We ran DFT (PBEsol) on substitutional Au in C (carbon) (space group Fd-3m) (q = -1, spin state 2S = 2) (remark: rough, as its spin state depends on the k-points) and found that its smallest eigenvalue of the on-site force-constant matrix of Au is 36.8 eV/Å², its on-site force constant of Au along the intermediate principal axis is 36.8 eV/Å² and its on-site force constant of Au along the stiffest direction is 47.1 eV/Å². When Au incorporated on the Ga sublattice in ZnInGaO4 (IGZO) (space group R3m) (ordered approximant, zero net defect charge) is calculated with DFT (r2SCAN), the smallest eigenvalue of the on-site force-constant matrix of Au is 7.5 eV/Å², the on-site force constant of Au along the intermediate principal axis is 30.0 eV/Å² and the on-site force constant of Au along the stiffest direction is 36.4 eV/Å².